Calculations on Lu<sub>3</sub>YAl<sub>4</sub>O<sub>12</sub> (Pm, #6) with DD-r2SCANH with spin-orbit coupling yield a calculated E<sub>g</sub> of 9.07 eV.
Calculations on CsCuThSe<sub>3</sub> (Cmcm, #63) with r2SCAN+rVV10 yield a reaction energy for release of solid selenium of 1.48 eV per Se atom and a first-step mass loss due to Se release of 5.9 %.
With PBE, we obtain for Mg<sub>2</sub>(OH)<sub>3</sub>Br (P2<sub>1</sub>/m, #11) a theoretical density of 2.61 g/cm3, a signed distance to the hull of all other phases (positive above) of -44 meV per atom and a cohesive energy of 4.02 eV per atom.
With r2SCAN+rVV10, we obtain for Li<sub>2</sub>BeC (P6<sub>3</sub>/mmc, #194) a volume per atom of 8.2 A^3/atom.
Calculations on NaBaAs (P6<sub>3</sub>/mmc, #194) with r2SCAN+rVV10 yield a theoretical density of 4.38 g/cm3, a signed distance to the hull of all other phases (positive above) of 50 meV per atom and a cohesive energy of 3.17 eV per atom.
Calculations on Na<sub>5</sub>Mn<sub>6</sub>P<sub>6</sub> (Cmm2, #35) with r²SCAN yield a net spin moment of 0.00 μB/atom.
Calculations on HfW<sub>4</sub>Re<sub>3</sub>Os<sub>2</sub> (P4/mmm, #123) with r²SCAN yield a net spin moment of 0.00 μB/atom.
Calculations on PbPdO2 (Imma) (no spin) with PBE yield an E<sub>f</sub> of -0.79 eV per atom.
With r2SCAN+U, by a search for non-collinear orders, we obtain for MgMnTc<sub>2</sub>O<sub>6</sub> (R3, #146) a total magnetization from a noncollinear calculation of 1.64 μB per formula unit.
With PBE, we obtain for PbS<sub>2</sub>O<sub>3</sub> (P-1, #2) a net spin moment of 0.00 μB/atom.
With r²SCAN, we obtain for calcite LuBO<sub>3</sub> (R-3c, #167) an ε<sub>inf</sub> of 3.27.
Calculations on Na<sub>2</sub>ScAgBi<sub>2</sub> (P-4m2, #115) with r2SCAN+rVV10 yield a theoretical density of 5.93 g/cm3, a signed distance to the hull of all other phases (positive above) of 75 meV per atom and a cohesive energy of 2.89 eV per atom.
With r2SCAN+U, we obtain for MgCoMnF<sub>6</sub> (Pnc2, #30) a maximum local magnetic moment of 4.25 μB, a J<sub>s</sub> of 0.00 T and an energy gain of the FM state over the most stable alternative spin configuration of -8 meV per magnetic atom.
Calculations on Y<sub>2</sub>NiAu (Fm-3m, #225) with r²SCAN yield a volume per atom of 21.3 A^3/atom.
Calculations on W2Ni3Si (P63/mmc) with r²SCAN yield a maximum local magnetic moment of 0.46 μB, a J<sub>s</sub> of 0.25 T, an abs((N_↑ − N_↓)/(N_↑ + N_↓)) at E<sub>F</sub> of 14 % and an energy gain of the FM state over the most stable alternative spin configuration of 0.0 meV per magnetic atom.
Calculations on NaAcS<sub>2</sub> (I4<sub>1</sub>/amd, #141) with r2SCAN+rVV10 yield a theoretical density of 4.79 g/cm3, a signed distance to the hull of all other phases (positive above) of -12 meV per atom and a cohesive energy of 4.89 eV per atom.
With r2SCAN+rVV10, we obtain for K<sub>2</sub>Pb<sub>2</sub>S<sub>3</sub> (I2<sub>1</sub>3, #199) a net spin moment of 0.00 μB/atom.
Calculations on CdZn<sub>2</sub>F<sub>6</sub> (R-3, #148) with r2SCAN+rVV10 yield an E<sub>f</sub> of -2.46 eV per atom.
Calculations on CrMnAs (P4/nmm, #129) with r2SCAN+rVV10 yield a net spin moment of 0.00 μB/atom.
Calculations on Cs<sub>2</sub>NaMnCl<sub>6</sub> (I4/mmm, #139) with r2SCAN+rVV10 yield a calculated minimum direct band gap of 0.52 eV.
Calculations on ErRh2Cd (Fm-3m, No. 225) with r²SCAN yield a theoretical density of 11.53 g/cm3, a signed distance to the hull of all other phases (positive above) of 27 meV per atom and an electronic DOS g(E<sub>F</sub>) of 0.52 per eV per atom.
With r²SCAN, we obtain for SrCaF<sub>4</sub> (Pmc2<sub>1</sub>, #26) an E<sub>f</sub> of -4.20 eV per atom.
Calculations on Ba<sub>2</sub>SrMoO<sub>6</sub> (Fm-3m, #225) with r²SCAN yield a theoretical density of 5.79 g/cm3, a signed distance to the hull of all other phases (positive above) of 24 meV per atom and a cohesive energy of 5.70 eV per atom.
With r2SCAN+rVV10, we obtain for Fr<sub>4</sub>HgSb<sub>2</sub> (R-3m, #166) a volume per atom of 55.4 A^3/atom.